Task: estimate the HSE06@PBE result for Bi3SbS3Te3 [Pm].
Answer: calculated smallest direct gap 0.473 eV

Task: estimate the PBE result for a sheet of Al6Te2SSe3.
Answer: calculated width of the largest electronic gap close to E_F 1.999 eV and calculated E_gap (HOMO-LUMO) 1.999 eV

Task: estimate the PBE+D3(BJ) result for the (110) surface plane of fcc Al (8.5 Å slab) (remark: doubtful).
Answer: density of states N(E) averaged over approximately E_F ± 0.2 eV 0.511 states/eV per atom

Task: estimate the PBE result for orthorhombic VNbN₂ [Pmm2].
Answer: cell length a 2.776 Å, lattice constant b 2.868 Å and c 4.940 Å

Q: What does LDA give for an atomically thin sheet of Sb₂Se₃?
A: The E_form is -0.18 eV/atom.

Task: estimate the PBEsol result for the F_O defect in tetragonal HfO₂ (6.25% F-doped, under -3% (001) epitaxial strain).
Answer: cell length a 3.446 Å, c 5.207 Å, ⟨d_NN⟩ (dopant site, 2-fold coordination) 2.092 Å and change in average atomic volume -0.042 %

Q: What does PBE+rVV10L give for the (110) surface plane of tetragonal InAu [P4/mmm] (8.0 Å slab)?
A: The vacuum work function is 4.47 eV.

Q: What does PBEsol give for orthorhombic Al₄MoTi [Amm2] ((010) biaxial strain ε_∥ = -1%, ordered-cell indexing)?
A: The cell length a is 3.913 Å, the lattice constant b is 3.891 Å and the c is 11.88 Å.

Q: What does PBE give for the W_Ti defect in orthorhombic ordered Hf₀.₅Ti₀.₅Si₂ [F222] (substitution level 1/6)?
A: The density of states N(E) averaged over approximately E_F ± 0.4 eV is 0.309 states/eV per atom.

Q: What does MACE-MPA-0+D3(BJ) (machine-learned potential) give for an atomically thin sheet of rhombohedral Sb₂Te₃ [R3̄m] (N = 2 layers)?
A: The cleaving energy is 0.51 J/m².

Q: What does LDA give for the (112̄0) surface plane of rhombohedral ordered ZnSe₀.₅Te₀.₅ [R3m] (8.4 Å slab)?
A: The calculated smallest direct gap is 1.770 eV.
Experiment gives bulk ZnSe0.5Te0.5 (alloy, F-43m) a band gap of 2.12 eV.

Q: What does rev-vdW-DF2 give for an atomically thin sheet of monoclinic BiSnSbTe₄ [P2₁/m] (1-layer-thick film)?
A: The ionization potential is 5.17 eV.

Q: What does HSE06 give for the (110) surface plane of zinc-blende HfC (14.3 Å slab)?
A: The calculated smallest direct gap is 1.083 eV.

Task: estimate the AM05 result for the Liᵢ⁰ defect in rhombohedral AlBP₂ [R3m] (28-atom supercell, referenced to the pure elements) (remark: doubtful: it includes the strain energy of another functional's geometry).
Answer: E_f 0.44 eV

Task: estimate the r2SCAN+rVV10 result for an atomically thin sheet of rhombohedral ScSbSe₂Te [R3m] (N = 2 layers).
Answer: calculated E_g 0.46 eV

Q: What does PBE give for the Bi_Pb defect in rhombohedral CdPbSe₂ [R3̄m] (substitution level 1/7) (remark: doubtful: it includes the strain energy of another functional's geometry)?
A: The substitution energy is 1.01 eV.

Q: What does r2SCAN give for a neutral Ni vacancy in PdNiGe2 [Pmn21] (32-atom cell, from the pure elements) (remark: doubtful: it includes the strain energy of another functional's geometry)?
A: The E_f is 1.23 eV.

Task: estimate the PBE0@PBE result for corundum-type In₂O₃ [R3̄c].
Answer: calculated E_g 3.37 eV
In the lab, In2O3 (R-3c) shows a band gap of 3.0 eV (corundum type, approximate).

Task: estimate the PBEsol result for the (110) surface of Ru2ZnSi [P4/mmm] (6.2 Å film).
Answer: mean distance to the closest neighbouring atom 2.488 Å, film thickness t from the outermost nuclear positions 4.290 Å and separation of the closest pair of atoms 2.432 Å

Task: estimate the LDA result for the V_S⁰ defect in trigonal ordered In₀.₇₅Ga₀.₂₅Se₀.₇₅S₀.₂₅ [P3m1] (calculated in a cell of 32 atoms).
Answer: calculated width of the largest electronic gap close to E_F 0.283 eV and calculated E_gap (HOMO-LUMO) 0.283 eV

Task: estimate the PBE result for the (001) surface plane of β-TaNO [P2₁/c] (7.7 Å slab).
Answer: surface energy per unit area 1.53 J/m²

Task: estimate the WC result for the (100) surface plane of tetragonal ordered Ge₀.₅SiSn₀.₅C [I4̄m2] (6.9 Å slab) (remark: doubtful: it includes the strain energy of another functional's geometry).
Answer: surface energy per unit area 1.34 J/m²

Task: estimate the optB88-vdW result for cubic HfPbSr₂O₆ [Fm3̄m].
Answer: atomic volume 14.9 Å3/atom

Task: estimate the PBEsol result for L21 Co₂FeGe.
Answer: atomic volume 11.3 Å3/atom